Calculated properties

r²SCAN+rVV10 gives a shorted FeCAP made of (001)-oriented Pca21 Hf₀.₅Zr₀.₅O₂ and W(110) electrodes (8 cation planes thick, ordered alloy, bcc W strained to fit the film, abrupt single-domain model, polarization counted from cubic fluorite, with W in place of all the outermost cations and 1 O added for each outermost cation at its top interface, polarized toward the top interface) (remark: not checked against measurements) an internal electric field along the film normal (positive along the polarization) of 0.0 MV/cm.